Simulation summary

cubic platinum (space group #225) by DFT (PBE) → D(E) averaged from about 0.2 eV below to about 0.2 eV above E_F 1.787 states/eV per atom, mean magnitude of the group velocity on the Fermi surface 4.359 10⁵ m/s, modulus of rigidity (Hill average) 61.79 GPa, Young's modulus (Voigt–Reuss–Hill average) 171.3 GPa, elastic modulus C11 313.2 GPa, elastic modulus C12 218.8 GPa [experimental value: shear modulus 62.2 GPa, Young's modulus 173 GPa (293 K, 99.9% Pt), C11 346.7 GPa (fcc, 298 K), C12 250.7 GPa (cubic, single crystal)]
hexagonal columbium carbide (space group #194) by PW91 → D(E) averaged from about 0.2 eV below to about 0.2 eV above E_F 0.460 states/eV per atom, mean magnitude of the group velocity on the Fermi surface 5.807 10⁵ m/s